Simulation summary

When a perovskite cell of 8 SrZrO$_3$ units with 6 of its strontium atoms replaced by calcium (single quasirandom supercell with P21/m symmetry at zero stress) is calculated with r2SCAN+rVV10 (remark: not checked against measurements), the average length of the bonds to calcium is 2.458 Å, the smallest nearest-neighbor distance around Ca is 2.326 Å, the effective co-ordination number of calcium is 6.3, the greatest distance of any Ca atom from its ideal site is 0.31 Å, the average length of the bonds to strontium is 2.580 Å and the smallest nearest-neighbor distance around Sr is 2.440 Å.
We ran HISS on In replacing Al near the interface of an amorphous Al$_2$O$_3$ layer on amorphous InGaZn$_4$O$_7$ (d = 0.2 Å from interface 1 into a-InGaZn$_4$O$_7$, local coordination 5 × O) (remark: one site in one model; shallow levels aren't counted) and found that its stable defect charge from VBM to CBM of amorphous InGaZn$_4$O$_7$ is 0.00 e.
When the reaction CH$_3$C(O)CHCHCHCH* + O* → CH$_2$C(O)CHCHCHCH* + OH* on the Rh(111) surface is calculated with optB88-vdW//rev-vdW-DF2 (remark: the same calculation in rev-vdW-DF2 missed its lab check; the barrier may be too low, as DFT didn't follow the whole path), the E$_{TS}$ − E$_{IS}$, with the reactants adsorbed separately as the initial state is 1.08 eV.
We ran optB88-vdW//rev-vdW-DF2 on the orthorhombic Ni2 Si1(011) surface (space group Pnma, no. 62) (outer planes as cut: Ni2/Si2/Si2/Ni2 at depths of 0.0/0.2/1.1/1.2 Å, axes: 5.0 × 3.7 × 7.0 Å) (remark: not checked against measurements) and found that its E$_{vac}$ − E$_F$ is 5.10 eV. In the lab, Ni2 Si1 (Pnma) shows a work function of 4.94 eV.
We ran rev-vdW-DF2 on the reaction CO* → C* + O* on Al/Sc-terminated Al3Sc(111) (remark: not checked against measurements; an adsorbed atom has sunk below the surface) and found that its ΔE of reaction with adsorbates at infinite separation is -2.46 eV.
We ran HSE06 on O-site N in amorphous In-Zn mixed oxide ([In]:[Zn] = 1:5) (on a fourfold-coordinated O site with Zn neighbors at 1.94, 1.94, 2.03 and 2.14 Å in the defect-free host) (remark: a learned potential made the glass; not checked against measurements, and a related check on crystals missed; one site in one model) and found that its E(-1/+1) - E$_{VBM}$ is 1.35 eV.
When the reaction MoCl5 → MoCl4* + Cl* at a full inhibitor layer of pyridine (bound by pyridine → C5H4N* + ½ H2; 4.6 per nm²), less one molecule per cell, on Mo (110), bare (at a gas pressure of 10 Pa, in a 1.54 nm² simulation cell) is calculated with transition-state theory on optB88-vdW//r2SCAN+rVV10 (remark: not checked against measurements; an upper limit; the adsorbed precursor is ionized, so this holds only at about one per cell; with estimated vibrations), the log10 of the net turnover frequency in s⁻¹ at 250 °C, neglecting competing reactions is 4.1, the log10 of the net turnover frequency in s⁻¹ at 400 °C, neglecting competing reactions is 4.0 and the log10 of the net turnover frequency in s⁻¹ at 550 °C, neglecting competing reactions is 1.4.
We ran optB88-vdW//rev-vdW-DF2 on the reaction chain-C6* → 2 CCC* on Ni/Si-terminated NiSi(111) (chain-C6: a chain of bare carbon atoms) (remark: the same calculation in rev-vdW-DF2 missed its lab check; the surface itself rearranges; the barrier may be too low, as DFT didn't follow the whole path) and found that its reaction barrier measured from the adsorbed reactant is 1.51 eV.
We ran ωB97M-V/C-PCM//B3LYP-D4 on the aqueous cleavage of the Si-F bond of Si(OSiH3)(OH)2-F (a cluster model of fluorinated SiO2) by water (associative route in pure H₂O, 3 explicit waters in addition to the reactants) (remark: this method missed its lab check) and found that its Δ‡G at 25 °C (greatest increase from the reactants or any preceding local minimum) is 78.2 kJ mol⁻¹ and its log10 of the reaction rate per bond in 1/s from the Eyring equation for pure water at 25 °C is -0.9.
When tetragonal Cu2 In1 La2 (space group P4/mbm, no. 127) (crystal structure from r2SCAN) is calculated with HSE06, the (ρ₀λ)_a, constant mean free path is 23.3 ×10⁻¹⁶ Ω m², the c-axis ρ₀λ figure of merit in the constant-mean-free-path approximation is 14.4 ×10⁻¹⁶ Ω m² and the ρ$_{0λ}$ from the directionally averaged conductivity in the constant-mean-free-path approximation is 19.3 ×10⁻¹⁶ Ω m².
When C on Ga's site in GaAl7N8 (space group Cm) (an ordered alloy) is calculated with r2SCAN with HSE06 band edges (remark: a charge may not be stable; this method missed its lab check on levels), the ZPL for capture of a valence-band hole (initial charge state 0) is 3.79 eV, the lattice relaxation energy for hole capture by the 0 charge state is 1.37 eV, the mean phonon energy E$_{ph}$ for capture of a hole by the 0 charge state is 72 meV, the S (Huang–Rhys, lower bound) for h⁺ capture at q = 0 is 19.2, the classical energy barrier for hole capture by multiphonon emission at charge 0 is 1.06 eV and the PL band width W(300 K) for hole capture by the 0 state is 0.79 eV.
When an O atom (bonded to 3 Ga; 3.22 Å from the defect) at an O vacancy holding one H (charge -1; as H on metal; the missing O was bonded to 1 Ga and 2 Zn; nearest metals Zn at 1.8 Å, Zn at 2.5 Å, Ga at 2.7 Å, Zn at 3.4 Å and Ga at 3.8 Å) in reduced-density amorphous InGaZnO$_4$ (ρ = 5.53 g cm⁻³) is calculated with HSE06 on r2SCAN geometries (remark: such values missed their lab check; a learned potential made the glass; metals trap two of the electrons, and in HSE06 such forms are almost never as stable as charge +1), the ¹⁷O quadrupole coupling constant (C_Q) is 5.36 MHz.
We ran r2SCAN+rVV10 on initially bare α-quartz SiO2(0001), closed by siloxane bridges, after adsorbing 1.4 HBr per nm² (1.44 nm² cell) (remark: a rebuilt layer, which a real surface needn't reach) and found that its Bader charge state (average net charge) of newly added Br attached to 1 Si is -0.72 e and its mean Br-Si bond distance for added Br coordinated to 1 Si is 2.175 Å.
When loss of one Br atom from adsorbed MoBr$_3$ to the surface, forming MoBr$_2$* and Br*, on Si-terminated MoSi$_2$(112) in the tetragonal phase is calculated with RPBE//rev-vdW-DF2, the reaction barrier measured from the adsorbed reactant is 0.06 eV.
We ran r2SCAN ΔSCF on r2SCAN+rVV10 geometries on a Cl atom (in Cl3Hf; bonded to Hf; one of 3 alike) of the adsorbed product of the step O-H* + HfCl4 → O-HfCl3* + HCl on TiN(111), with a full layer of O in the places of the next N, and H on one O in three (coverage 1.08 per nm²) (remark: not checked against measurements; an idealized termination; the product may have lower forms) and found that its Cl 2p3/2 core-electron binding energy shift (ΔCEBE) relative to Cl bound to Hf in an isolated HfCl$_4$ molecule once the adsorbate-free substrate's work function is added is -4.08 eV, its initial-state term of ΔE$_B$(Cl 2p3/2) relative to Cl attached to Hf in HfCl$_4$ gas, after adding the work function Φ of the adsorbate-free surface is -2.51 eV and its Cl 2p3/2 final-state shift (screening part only) vs. Hf-bonded Cl in HfCl$_4$(g), after adding the adsorbate-free surface work function is -1.57 eV.
When the aqueous conversion of [Zr(CH3O3S)(OH)3(H2O)2] (distorted octahedral, singlet, ligand bound by 1 sulfuryl O) to [Zr(CH3O3S)(OH)3(H2O)] (trigonal bipyramidal, singlet, ligand bound by 1 sulfuryl O) (balanced by liquid water; ligand, in any protonation state: methanesulfonate) is calculated with PBE0-D3(BJ)/SMD//B3LYP-D4 with no outer waters (remark: not checked against measurements), the standard Gibbs free energy change at 25 °C is 16.3 kJ mol⁻¹.
We ran optB88-vdW on rev-vdW-DF2 geometries on an ordered monolayer of the amine C18H39N (R-NH2 → RNH2*, R = octadecyl) on bare Co(0001) (3.81 molecules per nm², 1 per cell) (remark: not checked against measurements; uncertain by about 0.2 μB) and found that its change in spin moment of the ferromagnetic slab upon adsorption is -0.3 μB per molecule.
When C replacing As (C$_\text{As}$) in c-BAs (charge state -1, free-carrier scattering neglected) is calculated with r2SCAN + T-matrix and Boltzmann transport (remark: this method missed its lab check on dopants that give free carriers), the κ$_L$ at room temperature with 1 × 10¹⁷ defects/cm³ is 1430 W/(m K), the lattice thermal conductivity at room temperature for a defect concentration of 1 × 10¹⁸ cm⁻³ is 1280 W/(m K), the κ$_L$ at room temperature with 1 × 10¹⁹ defects/cm³ is 690 W/(m K), the lattice contribution to the thermal conductivity at room temperature with 1 × 10²⁰ defects per cm³ is 218 W/(m K) and the lattice thermal conductivity κ$_L$ (300 K, 1e21 defects/cm³) is 78.7 W/(m K).
When the gas-phase dissociative ionization e⁻ + GeMe2(NMe2) → GeMe2 + NMe2⁺ + 2 e⁻ is calculated with ωB97M-V//ωB97X-D3(BJ) (remark: not checked against measurements; a structure keeps a stray imaginary mode; a ground state's spin is unsure; the ion is taken intact, though it has a lower isomer), the thermodynamic threshold (T = 0 K) is 10.76 eV.
We ran r2SCAN+rVV10 on In_1 on Ru(0001) (remark: this method missed its lab check on metal adatoms) and found that its E$_{ads}$ (vs. isolated atom, negative = bound) is -3.522 eV.
When the gas-phase ion-pair formation e⁻ + InMe2(CF3) → InMe(CF3)⁺ + CH3⁻ + e⁻ is calculated with B2GP-PLYP-D3(BJ)//ωB97X-D3(BJ) (remark: not checked against measurements), the thermodynamic threshold (T = 0 K) is 9.46 eV.
We ran ωB97M-V/C-PCM//B3LYP-D4 on the aqueous cleavage of the Si-O bond of Si(OH)2-O in the ring Si(OH)2O(SiH2O)2 (a cluster model of strained SiO2) by acid hydrolysis with H3O⁺ (3 added explicit waters, c(etchant) = 1 mol/L, along the associative path) (remark: this method missed its lab check; the change with temperature is unreliable; probably too high, as the hydronium must stay beside the bond) and found that its log10 of the pseudo-first-order Eyring rate constant per bond in s⁻¹ at 80 °C and 1 mol/L etchant is -2.6 and its log10 of the pseudo-first-order Eyring rate constant per bond in s⁻¹ at 160 °C and 1 mol/L etchant is -1.6.
When Sc in place of Al at the 180° domain wall on (10-10) in wurtzite AlN (the zigzag inversion boundary IDB*, at +2% biaxial strain across the polar axis, charge 0, one defect per 93 Å² of wall, wall moving held flat) is calculated with r2SCAN+rVV10 (remark: not checked against measurements), the barrier to the wall stepping through the defect in the more favorable direction is 2.429 eV, the E$_a$ for the wall step through the defect, harder direction is 2.592 eV, the overall activation energy for the domain wall to cross the defect, easier direction is 2.658 eV, the maximum cumulative energy rise as the domain wall passes the defect, harder direction is 2.670 eV and the intrinsic domain-wall motion barrier (no defect) for the same wall area is 2.525 eV.
We ran r2SCAN+rVV10//rev-vdW-DF2 on AlCpI2 adsorbed on Al/Rh-terminated RhAl(110) (remark: the same calculation in rev-vdW-DF2 missed its lab check; some starts fell apart, so it may be short-lived) and found that its adsorption energy, with more negative values meaning stronger binding is -3.50 eV and its formation energy (reference phases: Al(s), CH$_4$(g), HI(g), H$_2$(g)) is 0.94 eV.
When a 3-layer stack of InSe in AbbA CaaC AccA stacking (site order: bottom to top, uppercase = anion) is calculated with r2SCAN+rVV10 (remark: not checked against measurements), the E$_b$ per interface is 14.82 meV/Å^2, the electrostatic potential jump from the vacuum below to the vacuum above is -0.1 mV and the out-of-plane polarization P_2D (positive upward) is -0.001 pC/m.
We ran HSE06 + one-dimensional multiphonon theory on Li replacing Hf (Li$_\text{Hf}$) in monoclinic HfO$_2$ (net magnetization 0 μB (q = -1), 1 μB (q = -2), metastable geometry for q = -2) (remark: one charge is never the lowest (negative U); the carrier changes its orbital on the way; one vibration describes it poorly; the host also self-traps holes; from an extrapolated curve; other routes probably dominate; such values missed their lab check badly, and real capture can be far faster) and found that its direct multiphonon hole capture cross-section at room temperature, charge state -2 is 3.2e-20 cm², its direct multiphonon hole capture cross-section at 450 K, charge state -2 is 4.1e-18 cm², its C$_p$ (300 K, direct multiphonon capture, defect charge q = -2 before capture) is 2.1e-13 cm³/s and its apparent activation energy E$_σ$ for hole capture at charge -2, from the cross-section near 300 K is 0.38 eV.
We ran ωB97M-V//r2SCAN+rVV10 on the reaction Zr(hfac)* + F* + Hhfac(g) → Zr(hfac)2* + HF(g) at a top Zr atom (originally bonded to 6 F) on β-phase ZrF$_4$(100) (surface area of 1.54 nm² per cell) (remark: not checked against measurements; crowded by its periodic images) and found that its ligand-uptake reaction energy is 0.10 eV.
When the H-H pair (H$_\text{i}$–H$_\text{i}$) in anatase (TiO$_2$) (C2h, q = +2) is calculated with r2SCAN, the 2nd shortest d(H–O) at the defect is 0.976 Å, the hydrogen–acceptor distance d(H···O) for the other of the defect's two H atoms and the nearest acceptor it points towards is 2.138 Å, the length of the shortest H–O bond at the defect center is 0.976 Å, the r(H···O) (one H of the defect's pair, nearest acceptor it faces) is 2.138 Å and the total spin magnetic moment is 0 μB.
When the 4H polytype of SiC (P6₃mc) with aluminum substituted for 2.08% of its silicon atoms (1.0×10²¹ dopants per cm³) (neutral dopant in a periodic supercell, hexagonal site with 4 C neighbors, undoped r2SCAN lattice parameters, 3m site symmetry, without SOC) is calculated with r2SCAN (remark: the same calculation in HSE06 missed its lab check; another form is close in energy, and other methods may prefer it), the optical effective mass along c of the undoped host in the rigid-band approximation at the same hole concentration is 1.02 m0 and the m$_{opt}$,⊥c of the pristine host under rigid-band hole doping to the same carrier concentration is 1.11 m0.
When the gas-phase dissociative ionization e⁻ + 4-NCC6H4NH2 → C6H6N⁺ (SMILES Nc1cc[c]cc1) + CN + 2 e⁻ (parent molecule: 4-aminobenzonitrile) is calculated with PBE0-D3(BJ)//ωB97X-D3(BJ), the thermodynamic threshold (T = 0 K) is 13.58 eV.
We ran r2SCAN+rVV10 on P42/nmc-phase HfO$_2$ whose cation sites are 9.38% Ni and whose O sites are 4.69% vacant, the vacancies compensating the dopant (zero pressure, one Hf$_{29}$Ni$_3$O$_{61}$ SQS) (remark: the tetragonal cell is distorted, and is tetragonal only on average) and found that its ECN(Ni) is 5.0, its average bond distance of Ni to its bonded neighbors is 2.070 Å, its ECN(Hf) is 6.8, its average bond distance of Hf to its bonded neighbors is 2.134 Å, its ECN(O) is 3.5 and its average bond distance of O to its bonded neighbors is 2.132 Å.
We ran r2SCAN on an In atom (bonded to 5 O; 3.66 Å from the defect) at an O vacancy holding one H (charge +1; as H on metal; the missing O was bonded to 2 In and 1 Zn; nearest metals In at 1.9 Å, In at 2.2 Å, Zn at 3.0 Å, Ga at 3.2 Å and In at 3.7 Å) in a-In–Ga–Zn–O with cation ratio In:Ga:Zn = 3:1:1 (remark: such values missed their lab check, which had only other elements; a learned potential made the glass; includes a lasting rearrangement of the glass) and found that its ¹¹⁵In quadrupolar coupling constant C_Q is -269 MHz and its EFG asymmetry parameter η is 0.31.